At the r2SCAN+U and HSE06 level, Ga2CrSbO8 (Cmmm) shows an ε(0) of 48.6.
At the HSE06+SOC level, p-type carriers in ZnCuAgGeTe4 (I-4) shows a maximum S²σ/τ at 300 K of 4.1 ×10¹⁰ W/(m K² s), a maximum S²σ/τ at 600 K of 15 ×10¹⁰ W/(m K² s) and a maximum S²σ/τ at 900 K of 32 ×10¹⁰ W/(m K² s).
At the r²SCAN level, BaCa6V4O17 (R-3m) shows an ε(0) of 18.2.
According to r²SCAN, Cr3C2 (Pnma) (at 600 K) has a v_median of heat carriers along the axis of smallest κ of 3.8 km s⁻¹ and a median τph (heat carriers, lowest-κ direction) of 4.2 ps.